DFT results

When monoclinic BaMo2O3(PO4)(P2O7) (space group Cc) is calculated with r²SCAN+U and HSE06 (remark: signs depend on the cell's orientation), the d11 coefficient is 2.5 pC/N, the d12 coefficient is -0.1 pC/N, the d13 coefficient is -0.9 pC/N, the d15 coefficient is 1.8 pC/N, the d24 coefficient is -1.1 pC/N and the d26 coefficient is 3.0 pC/N. When BaMg3TiN4 (space group Cm) is calculated with DFT (r2SCAN) (remark: signs depend on the cell's orientation), the d31 coefficient is -0.8 pC/N, the d32 coefficient is 1.7 pC/N, the d33 coefficient is -1.6 pC/N and the d35 coefficient is -1.1 pC/N. When tetragonal SrCuPS4 (space group I-4) is calculated with r²SCAN+rVV10 and r²SCAN (remark: signs depend on the cell's orientation), the d14 coefficient is -4.8 pC/N, the d15 coefficient is 1.0 pC/N, the d31 coefficient is -20.7 pC/N and the d36 coefficient is -86.2 pC/N. When triclinic V6O7F5 (space group P1) is calculated with r²SCAN+U and HSE06 (remark: signs depend on the cell's orientation), the d21 coefficient is -0.1 pC/N, the d22 coefficient is -0.3 pC/N, the d23 coefficient is 0.2 pC/N, the d24 coefficient is -0.8 pC/N, the d25 coefficient is 1.1 pC/N and the d26 coefficient is 0.2 pC/N. We ran DFT (r2SCAN) on tetragonal CuGaSnS4 (space group I-4) (remark: signs depend on the cell's orientation) and found that its d14 coefficient is -3.7 pC/N, its d15 coefficient is 3.0 pC/N, its d31 coefficient is 2.7 pC/N and its d36 coefficient is -8.1 pC/N. We ran r²SCAN+U and HSE06 on monoclinic RbV5S8 (space group Cm) (remark: signs depend on the cell's orientation) and found that its d21 coefficient is -0.5 pC/N, its d22 coefficient is -1.0 pC/N, its d23 coefficient is 0.6 pC/N, its d24 coefficient is -1.3 pC/N, its d25 coefficient is 0.2 pC/N and its d26 coefficient is 2.7 pC/N. We ran r²SCAN+U and PBEsol+U on monoclinic Bi12MnO20 (space group C2) (remark: signs depend on the cell's orientation) and found that its d34 coefficient is 43.1 pC/N and its d36 coefficient is 6.4 pC/N. We ran r²SCAN+U and HSE06 on tetragonal Mn2ZrF8 (space group I-4) (remark: signs depend on the cell's orientation) and found that its d14 coefficient is -2.4 pC/N, its d15 coefficient is 1.4 pC/N, its d31 coefficient is 0.0 pC/N and its d36 coefficient is 14.5 pC/N. We ran DFT (r2SCAN) on tetragonal AlTaO4 (space group I41md) (remark: signs depend on the cell's orientation) and found that its d15 coefficient is -4.6 pC/N, its d31 coefficient is 0.6 pC/N and its d33 coefficient is -2.5 pC/N. When monoclinic ordered Hf0.5Ti0.5S3 (space group Pm) is calculated with r²SCAN+rVV10 and r²SCAN (remark: signs depend on the cell's orientation), the d11 coefficient is 0.1 pC/N, the d12 coefficient is 0.0 pC/N, the d13 coefficient is 0.1 pC/N, the d15 coefficient is -0.4 pC/N, the d24 coefficient is 2.2 pC/N and the d26 coefficient is 0.1 pC/N. When cubic Ba4Ga6O12S (space group I-43m) is calculated with DFT (r2SCAN) (remark: signs depend on the cell's orientation), the d14 coefficient is 9.4 pC/N. When monoclinic BaSrMgSi2O7 (space group P21) is calculated with DFT (r2SCAN) (remark: signs depend on the cell's orientation), the d14 coefficient is -2.8 pC/N, the d16 coefficient is -1.5 pC/N, the d21 coefficient is -1.2 pC/N, the d22 coefficient is -1.1 pC/N, the d23 coefficient is 0.9 pC/N and the d25 coefficient is 1.1 pC/N. When tetragonal SrCaZnN2 (space group I4mm) is calculated with DFT (r2SCAN) (remark: signs depend on the cell's orientation), the d15 coefficient is 3.2 pC/N, the d31 coefficient is 3.2 pC/N and the d33 coefficient is -4.3 pC/N. We ran r²SCAN+U and HSE06 on monoclinic ZnFeO(PO4) (space group Cc) (remark: signs depend on the cell's orientation) and found that its d31 coefficient is -1.2 pC/N, its d32 coefficient is 4.8 pC/N, its d33 coefficient is -13.4 pC/N and its d35 coefficient is 15.2 pC/N. When Al5P3Se3 (space group Pmm2) is calculated with DFT (r2SCAN) (remark: signs depend on the cell's orientation), the d15 coefficient is 1.6 pC/N, the d24 coefficient is 4.9 pC/N, the d31 coefficient is 0.2 pC/N, the d32 coefficient is 1.0 pC/N and the d33 coefficient is -0.4 pC/N. We ran DFT (r2SCAN) on rhombohedral SrAl2As2O7 (space group R32) (remark: signs depend on the cell's orientation) and found that its d11 coefficient is 4.4 pC/N and its d14 coefficient is -3.6 pC/N. We ran r²SCAN+U and HSE06 on triclinic BaCoRhO6 (space group P1) (remark: signs depend on the cell's orientation) and found that its d21 coefficient is 0.4 pC/N, its d22 coefficient is -0.7 pC/N, its d23 coefficient is 0.0 pC/N, its d24 coefficient is 0.0 pC/N, its d25 coefficient is 5.3 pC/N and its d26 coefficient is 0.6 pC/N. We ran r²SCAN+rVV10 and r²SCAN on Mg2SiSe4 (space group I-42m) (remark: signs depend on the cell's orientation) and found that its d14 coefficient is 8.1 pC/N and its d36 coefficient is 22.8 pC/N. We ran r²SCAN+rVV10 and r²SCAN on monoclinic AsSe2 (space group C2) (remark: signs depend on the cell's orientation) and found that its d34 coefficient is -16.5 pC/N and its d36 coefficient is -1.4 pC/N. We ran r²SCAN+U and HSE06 on tetragonal Sr3CaMn2O8 (space group P4mm) (remark: signs depend on the cell's orientation) and found that its d15 coefficient is 4.1 pC/N, its d31 coefficient is 0.1 pC/N and its d33 coefficient is -1.0 pC/N. We ran r²SCAN+U and HSE06 on triclinic ZnFeSn2O6 (space group P1) (remark: signs depend on the cell's orientation) and found that its d11 coefficient is 0.6 pC/N, its d12 coefficient is -0.8 pC/N, its d13 coefficient is -1.4 pC/N, its d14 coefficient is -3.6 pC/N, its d15 coefficient is -9.4 pC/N and its d16 coefficient is -2.0 pC/N. We ran DFT (r2SCAN) on Dy3CuSiS7 (space group P63) (remark: signs depend on the cell's orientation) and found that its d14 coefficient is -1.9 pC/N, its d15 coefficient is -7.1 pC/N, its d31 coefficient is -11.6 pC/N and its d33 coefficient is 29.7 pC/N. When monoclinic ZnSnSbP (space group Cc) is calculated with r²SCAN+rVV10 and r²SCAN (remark: signs depend on the cell's orientation), the d31 coefficient is 0.8 pC/N, the d32 coefficient is -0.5 pC/N, the d33 coefficient is -0.2 pC/N and the d35 coefficient is -0.5 pC/N. We ran r²SCAN and HSE06 on cubic CuCr4VSe8 (space group F-43m) (remark: signs depend on the cell's orientation) and found that its d14 coefficient is 2.4 pC/N.